Simulation summary

diamond (carbon), Be$_\text{C}$, defect charge -2, carrier-phonon scattering not included / HSE06 (partly with r2SCAN force constants) + T-matrix and Boltzmann transport (remark: the same calculation in r2SCAN missed its lab check on dopants that give free carriers; from a small supercell, whose images affect the defect strongly) / κ$_{L}$ at 300 K with 1 × 10¹⁷ defects/cm³ 2610 W/m-K / lattice thermal conductivity at 300 K for a defect concentration of 1 × 10¹⁸ cm⁻³ 2580 W/m-K / k$_{L}$ (300 K, defect conc. 1e19 cm⁻³) 2330 W/m-K / lattice thermal conductivity (LTC) with 1 × 10^20 defects/cm^3 at T = 300 K 1500 W/m-K / 300 K lattice thermal conductivity at a defect density of 1E21 cm-3 675 W/m-K
gaseous PtOBr2⁻, doublet, anion of: dibromooxoplatinum / B2GP-PLYP-D3(BJ)//ωB97X-D3(BJ) / electronic energy of the quartet relative to the doublet 0.12 eV
amorphous oxide with a metal composition of In:Ga:Zn = 2:1:1, 19 non-hydroxyl O atoms (those within 4 Å of the defect) at an O vacancy holding two H (charge +2; as one H on metal and a hydroxyl; the missing O was bonded to 1 In, 1 Ga and 1 Zn; nearest metals Ga at 1.8 Å, Zn at 2.1 Å, In at 2.1 Å, Ga at 3.0 Å and Zn at 3.6 Å) / DFT (r2SCAN) (remark: not checked against measurements; a learned potential made the glass; includes a lasting rearrangement of the glass; without the cell's charged background, about 0.2 eV higher per unit of positive charge) / mean O 1s binding energy shift in the initial-state approximation, relative to the same atoms without the defect 0.11 eV
the gas-phase reaction SnH3(iPr) → SnH2 + C3H8 / transition-state theory on PBE0-D3(BJ) (remark: not checked against measurements) / log10 of the high-pressure-limit unimolecular rate constant k∞ in s⁻¹ at 200 °C -9.5 / log10 of the high-pressure-limit unimolecular rate constant k∞ in s⁻¹ at 300 °C -5.4 / log10 of the high-pressure-limit unimolecular rate constant k∞ in s⁻¹ at 400 °C -2.6
Co at the symmetric [1$\bar{1}$00] tilt grain boundary with (11$\bar{2}$1) boundary plane in hcp Ru, area per solute atom of 0.84 nm² / DFT-PBEsol (remark: the same calculation in r2SCAN missed its lab check) / impurity segregation energy from substitutional solution in bulk ruthenium, energetically most favourable site (negative if bound) -0.24 eV
Al_4/θ-TaN(0001)-Ta (clean surface, Ta-terminated), lowest-lying isomer found, unreacted with the support / DFT-PBEsol (remark: the same calculation in r2SCAN+rVV10 missed its lab check; a larger cell may hold a lower, longer shape) / energy gain per atom on clustering of isolated adatoms (positive if clustering is favourable) 0.41 eV / adatom detachment energy (one atom, final state an isolated adatom) 0.42 eV / excess energy per atom relative to the bulk metal -0.68 eV / binding energy per atom relative to free atoms (positive = bound) 4.49 eV / energy to split into supported clusters of 2 and 2 atoms 0.97 eV
ClF$_{3}$ on Ir(111) with one fcc-hollow O per four surface Ir atoms in a (2×2) arrangement, undissociated, 0.98 molecules/nm² / r2SCAN+rVV10 (remark: partly dissociated, with a bond stretched by over 18%; at best metastable, as a reacted form is lower in r2SCAN+rVV10) / closest bonding distance of adsorbate F to surface Ir 2.06 angstrom / maximum change in Cl–F bond length upon adsorption 0.427 angstrom
gas-phase dissociative electron attachment e⁻ + GeH2Ph → GeH2 + Ph⁻ / B2GP-PLYP-D3(BJ)//ωB97X-D3(BJ) (remark: not checked against measurements) / reaction threshold energy from thermochemistry at 0 K 1.69 eV
gas-phase dissociation SiH2(NEt2) → SiH2 + NEt2 / PBE0-D3(BJ)//ωB97X-D3(BJ) (remark: not checked against measurements) / D_0 3.02 eV
monoclinic (P21/c) ZrO2 with La on 12.5% of the cation sites and compensating vacancies on 3.12% of the O sites, with the dopants filling adjacent cation planes in turn, normal to the polar phase's b axis, stress-free, Zr28La4O62 cell / r2SCAN+rVV10 / density 5.873 g/cm³ / effective polar phonon frequency ω$_{eff}$ 315 cm⁻¹
amorphous In-Ga-Zn oxide (In:Ga:Zn = 5:1:3), Zn atom (bonded to 5 O at 2.01 to 2.21 Å), defect-free, quenched sample 1 / HSE06 on r2SCAN geometries (remark: such values missed their lab check; a learned potential made the glass) / ⁶⁷Zn quadrupolar coupling constant C_Q 13.8 MHz
aqueous Si(OH)$_{3}$-OSi(OH)$_{3}$ + HF + H$_{3}$O⁺ reaction (Si–O cleavage, SiO$_{2}$ cluster model), associative mechanism, 3 additional explicit waters, preformed etchant complex at 1 mol/L / ωB97M-V/SMD//B3LYP-D4 (remark: this method missed its lab check) / electronic energy ΔE of the third reaction intermediate (adduct) measured from the separated reactants -55.2 kJ/mol / E$_{elec}$ rel. to isolated reactants (TS4, Si-O breaking) -50.1 kJ/mol / E$_{elec}$(PC) rel. to isolated reactants -69.1 kJ/mol